- SbFeO$_3$ [R3c, #161], shear strain of +1.5% between the [11$\bar{2}$0] and [0001] directions: PBEsol maximum spin magnetic moment on a single atom 3.442 μB, elastic strain energy 0.128 meV per atom, shear stress component 0.238 GPa
- Fe4O3F5 [Amm2], -2.25% uniaxial strain along [010]: r2SCAN maximum spin magnetic moment on a single atom 4.054 μB